Compound, Symmetry, Functional, Result, measured
CsAgZnCl5, #15, r2SCAN+rVV10, hole effective mass along [001] 0.45 m₀; hole effective mass along b 33 m₀, -
Tl2Ag2TiSe4, #21, r2SCAN+rVV10, effective mass of holes in the a direction 0.37 m₀; hole effective mass along [001] 0.41 m₀, -
C24H26N4O14, #2, r2SCAN+rVV10, effective mass of holes at 18° to the b-axis 39 m₀, -
LiTlZnF4, #11, DFT-r2SCAN, hole effective mass along b 1.1 m₀; [101] hole mass 3.7 m₀; hole effective mass at 24° from [10−1] 30 m₀, -
C2H4AlCl4Cu, #33, r2SCAN+rVV10, hole effective mass along [001] 5.2 m₀; effective mass of holes in the a direction 20 m₀, -
Ca2SbAt, R-3m, r2SCAN+rVV10, effective mass of holes in the a–b plane 0.97 m₀; hole effective mass along [001] 1.9 m₀, -
Ca2NiSbO6, #2, r2SCAN+U, hole effective mass at 11° from [110] 0.59 m₀; hole effective mass at 14° from [1−10] 2.5 m₀; effective mass of holes at 13° to the ab-plane normal 2.9 m₀, -
ZnAl2SeS3, P1, DFT-r2SCAN, hole effective mass at 8° from [110] 0.67 m₀; effective mass of holes at 17° to the ab-plane normal 2.2 m₀; hole effective mass at 15° from [1−10] 8.7 m₀, -
SiC, #156, DFT-r2SCAN, effective mass of holes in the a–b plane 0.78 m₀; hole effective mass along [001] 1.6 m₀, "SiC (4H, P63mc): hole mass = 1.75 m_e (along c); SiC (6H, P63mc): hole mass = 0.66 m_e (in the basal plane)"
Mg30CdZnO32, P4/mmm, DFT-r2SCAN, effective mass of holes in the a–b plane 12 m₀; hole effective mass along [001] 0.64 m₀, -
C36H29N3O8, #1, r2SCAN+rVV10, hole effective mass at 6° from [1−1−1] 37 m₀, -
KEuP4O12, #14, DFT-r2SCAN, effective mass of holes in the a direction 22 m₀, -
C6H4O4N2·2H2O, #2, r2SCAN+rVV10, hole effective mass at 4° from [111] 3.5 m₀; hole effective mass at 13° from [01−1] 8.2 m₀; [1−10] hole mass 49 m₀, -
Cs4ThMo4O16, #13, DFT-r2SCAN, hole effective mass along [001] 11 m₀; hole effective mass along b 14 m₀, -
CHN5O2, #4, r2SCAN+rVV10, hole effective mass along b 31 m₀; effective mass of holes at 2° to the ab-plane normal 39 m₀, -
LiPdIrF6, #163, DFT-r2SCAN, effective mass of holes in the a–b plane 14 m₀; hole effective mass along [001] 7.0 m₀, -
TlNpS2F, P21/m, r2SCAN+rVV10, hole effective mass along b 2.1 m₀; hole effective mass m_h* at 2° from [001] 3.3 m₀; m_h* (2° from a*) 18 m₀, -
Zn3Ga2Cr12Se24, #119, DFT-r2SCAN, effective mass of holes in the a–b plane 4.4 m₀; hole effective mass along [001] 21 m₀, -
PbBi2Ta2O9, #63, DFT-r2SCAN, hole effective mass along [001] 0.65 m₀; hole effective mass along b 1.2 m₀, -
C12H14N2O8S2, #14, r2SCAN+rVV10, effective mass of holes in the a direction 31 m₀; hole effective mass along b 31 m₀, -
Ca3N2, Pbcn, DFT-r2SCAN, effective mass of holes in the a direction 3.5 m₀; hole effective mass along [001] 4.9 m₀; hole effective mass along b 7.2 m₀, -
K2LaPuSe4, #10, r2SCAN+rVV10, effective mass of holes in the a direction 5.4 m₀; hole effective mass along b 8.4 m₀; m_h* (⊥ ab plane) 47 m₀, -
TmScO2Te, #11, DFT-r2SCAN, hole effective mass along b 0.20 m₀; effective mass of holes at 2° to the ab-plane normal 1.5 m₀; effective mass of holes at 2° to the a-axis 10 m₀, -
C16H12N2O4S, P-1, r2SCAN+rVV10, hole effective mass at 4° from [01−1] 3.3 m₀; hole effective mass at 12° from [111] 4.6 m₀; effective mass of holes at 8° to the a-axis 6.7 m₀, -